Calculated properties

Crystal  Case  Theory  Remark  ¹⁷O C_Q [MHz]  EFG tensor asymmetry
non-crystalline In-Ga oxide of metal composition In:Ga = 2:1  O atom (bonded to 1 In and 2 Ga; 3.30 Å from the defect) at an O vacancy holding one H (charge -1; as H on metal; the missing O was bonded to 2 In and 1 Ga; nearest metals In at 1.4 Å, In at 1.9 Å, Ga at 2.2 Å, In at 3.4 Å and In at 3.4 Å)  r2SCAN  such values missed their lab check; a learned potential made the glass; metals trap two of the electrons, and in HSE06 such forms are almost never as stable as charge +1  5.14  0.09